1. cubic CaF2(110) on trigonal SiO2(10-10): r2SCAN+rVV10 shortest distance across 1.60 Å
2. C49-TiSi2(021)/Si(110):B_Si, interface site, 1.19×10¹⁴ atoms/cm²: r²SCAN (remark: the contact is strongly strained; an idealized interface; this method failed its lab check) energy relative to the main interface site (in place of Si, in the interior of C49-TiSi2) 0.38 eV
3. PbTi0.5Sn0.5O3–Pb0.5Ba0.5TiO3 heterointerface, strained to Pb0.5Ba0.5TiO3 (001): a dielectric-dependent hybrid + SOC (remark: this method failed a lab check: barrier for electrons) electron barrier from the first layer into the second -0.548 eV
4. Co3In/a-Al2O3 gate stack: r2SCAN with HSE06 band edges (remark: a learned potential made the glass; doubtful) hole barrier 4.218 eV
5. crystalline Mo on amorphous ZrO2 with 2 O/nm² between them: r²SCAN (remark: a learned potential made the glass) work function of the parted electrode 4.888 eV, unrelaxed work of separation 2.444 J/m²
6. L21 Co2FeSi(110) on cubic AlSb(110): r2SCAN+rVV10 (remark: this method failed a lab check: work of separation) work of separation 1.73 J/m²
7. t-ZrO2(101) on monolayer ZrS2: r2SCAN+rVV10 (remark: an idealized interface; this method failed its lab check) inverse interface capacitance with frozen ions 5.8 m²/F, added equivalent oxide thickness with frozen ions 2.0 Å
8. Er/Si(001) interface: r2SCAN with HSE06 band edges (remark: 4f levels left out) electron barrier 0.03 eV, hole barrier 1.09 eV; vs expt.: Er on Si: Schottky barrier for electrons 0.39 eV (n-type; contact is a silicide of the listed metal), Schottky barrier for holes 0.68 eV (p-type Si, not corrected for image force, I-V)
9. WTe2 on HfSe2: r2SCAN+rVV10 (remark: unreliable, as it has next to no gap) binding energy 15.78 meV/Å², spacing 3.655 Å, interface dipole -0.147 eV
10. cubic InAs(110) on tetragonal ZnSnAs2(110): r2SCAN+rVV10 with dielectric-dependent hybrid r2SCAN band edges (remark: not checked against measurements) valence offset (film less substrate) -0.03 eV, conduction offset (film less substrate) -0.37 eV
11. trigonal SrMg2N2(0001) on cubic InSb(111)A: r2SCAN+rVV10 with HSE06 band edges valence offset (film less substrate) -0.65 eV, conduction offset (film less substrate) 2.20 eV
12. PdSn4/Ge(001) interface: r2SCAN with HSE06 band edges (remark: this method failed its lab check) electron barrier 0.70 eV, hole barrier -0.04 eV
13. FeGe on InP(001): r2SCAN with HSE06 band edges (remark: this method failed a lab check: a barrier's change between two contacts on one III–V crystal; this method failed a lab check: a barrier's change between two nitrides or other such compounds on Si or Ge) electron barrier 0.38 eV, hole barrier 0.95 eV
14. B1 MgO(100) on cubic GaAs(100), lattice match 2: r2SCAN+rVV10 with dielectric-dependent hybrid r2SCAN band edges (remark: this method missed its lab check) valence offset (film less substrate) -4.22 eV, conduction offset (film less substrate) 3.19 eV; vs expt.: the interface of MgO with GaAs: valence band offset 4.2 eV (in size, (001) face, MgO on GaAs(001), photoemission), conduction band offset 2.2 eV (in size, (001) face, MgO on GaAs(001), photoemission)
15. L12-ordered CuAu3(100) contact on tetragonal GeO2(100): r2SCAN+rVV10 with HSE06 band edges (remark: this method failed a lab check: a barrier's change between two metals on one substrate) electron barrier 0.46 eV, hole barrier 3.29 eV
16. cubic MgRh2O4(100) on antiferroelectric PbZrO3(001): r2SCAN+rVV10 work of separation 1.96 J/m², shortest distance across 1.94 Å, interface dipole 0.20 eV
17. In0.4375Al0.5Ga0.0625P/Al0.4375Ga0.5625As on GaAs(110): HSE06 + SOC electron barrier from the first layer into the second 0.265 eV, hole barrier from the first layer into the second -0.531 eV, calculated first layer's gap 2.187 eV, calculated second layer's gap 1.921 eV
18. a-Ge0.8Al0.2O1.9 on a GaN substrate: dielectric-dependent PBE0 (remark: a learned potential made the glass) calculated insulator gap 6.558 eV
19. P in place of Si at the interface of C54-TiSi2(111) on Si(001), 1.12×10¹⁴ per cm²: HSE (remark: an idealized interface; the same calculation in r2SCAN failed its lab check) shift of the electron barrier (doped less clean) -0.05 eV
20. R-3m MoB2(10-14) on I-42m Zr3GeO8(101): r2SCAN+rVV10 with HSE06 band edges (remark: this method failed a lab check: a barrier's change between two metals on one substrate) electron barrier 1.81 eV, hole barrier 3.90 eV
21. GeO2 on Ge(111) with Si incorporated on Ge sites at the interface, 1.79×10¹⁴ atoms/cm²: HSE (remark: energies inside the oxide are probably several eV too high; an idealized interface; this method failed its lab check) energy relative to the main interface site (in place of Ge, in the interior of Ge) 3.70 eV, energy relative to the main interface site (in place of Ge, in the interface) 0.00 eV, energy relative to the main interface site (in place of Ge, in the interior of GeO2) 0.03 eV
22. monolayer WS2 supported on Nb(110): r2SCAN+rVV10 unrelaxed work of separation 1.887 J/m², spacing 2.043 Å, work function of the contact 4.684 eV, change of vacuum level on adding the sheet -0.149 eV
23. tetragonal FePt(101) on tetragonal Pt3Ge(101): r2SCAN+rVV10 work of separation 3.74 J/m², shortest distance across 2.56 Å, contact potential -0.52 eV
24. rhombohedral NaYS2(0001) on rhombohedral Bi2Se3(0001): r2SCAN+rVV10 with HSE06 band edges valence offset (film less substrate) 0.49 eV
25. I4/mmm WSi2(001) on P63/mmc BaNiO3(11-20): r2SCAN+rVV10 shortest distance across 1.60 Å, interface dipole 0.29 eV
26. Ta5Si3/InAs(001) interface: r2SCAN with HSE06 band edges (remark: this method failed its lab check) electron barrier -0.24 eV, hole barrier 0.49 eV
27. cubic ZrMo2(110) contact on TiO2(100) (P42/mnm): r2SCAN+rVV10 with HSE06 band edges (remark: this method failed a lab check: a barrier's change between two metals on one substrate) electron barrier 0.44 eV, hole barrier 2.94 eV
28. Mo(110) on Li2SiO3(100) (lithium metasilicate structure): r2SCAN+rVV10 (remark: this method failed a lab check: a work of adhesion's change between two substrates) work of separation 0.63 J/m², work of adhesion (at most twice the metal's surface energy) 0.63 J/m², contact angle 144 degrees
29. TiSi/Si(001) interface, with interfacial O: r²SCAN interface energy 0.76 J/m²
30. orthorhombic Zn2SnO4(101) [spinel (111)] on hexagonal Sc2O2S(0001): r2SCAN+rVV10 with HSE06 band edges valence offset (film less substrate) -1.40 eV, conduction offset (film less substrate) -1.83 eV
31. orthorhombic PdF4(100) on tetragonal AgLaOS(001): r2SCAN+rVV10 shortest distance across 2.05 Å, interface dipole 5.79 eV
32. Pt3Sn(111) on LaOBr(001) (matlockite structure): r2SCAN+rVV10 with HSE06 band edges electron barrier 2.11 eV